When a surface Ga atom (bonded to 5 O; 4.4 Å below the adsorbate-free surface's top heavy atom) beside intact adsorbed MgCp2 on amorphous InGaZnO4 with 6.9 OH per nm² (coverage 0.86 per nm²) is calculated with r²SCAN ΔSCF on r²SCAN+rVV10 geometries (remark: its lab check passed, but had no case like this; one small patch, and a learned potential made the glass; the surface is metastable, as it has a lower form; partly dissociated, with a bond stretched by over 18%; its calibration, in a metal, may not carry over; a bond of the surface opens), the Ga 2p3/2 binding energy (referenced to the vacuum level of the adsorbate-free surface, calibrated to one measured line) is 1121.96 eV.